Computed values

According to r²SCAN, In3 La2 Sn1 (#8) has an electron-phonon coupling parameter of 0.634 and a 300 K electron mean free path of 4.599 nm.
At the PBEsol level, Ge1 Si3 (#9) (-3% uniaxial strain along [100]) (remark: doubtful) shows an electron-phonon coupling parameter of 0.505 and a 300 K electron mean free path of 4.115 nm.
According to r²SCAN, Au1 Ba2 Mg1 (#38) has an electron-phonon coupling parameter of 0.462 and a 300 K electron mean free path of 3.999 nm.
At the PBEsol level, Ga3AlN2P2 (P3m1) (+0.75% uniaxial strain along [11-20]) (remark: doubtful) shows an electron-phonon coupling parameter of 0.172 and a 300 K electron mean free path of 23.54 nm.
According to r²SCAN, Al1 B1 V1 (#63) has an electron-phonon coupling parameter of 0.345 and a 300 K electron mean free path of 7.305 nm.
At the PBEsol level, Pt1 Ru2 Sc3 (#65) (on the lattice of Sc3Ru2Ni) shows an electron-phonon coupling parameter of 0.136 and a 300 K electron mean free path of 25.86 nm.
According to r²SCAN, Mo1 W3 (#71) has an electron-phonon coupling parameter of 0.288 and a 300 K electron mean free path of 17.09 nm.
According to r²SCAN, Mo3 Ta5 (#65) has an electron-phonon coupling parameter of 0.494 and a 300 K electron mean free path of 7.333 nm.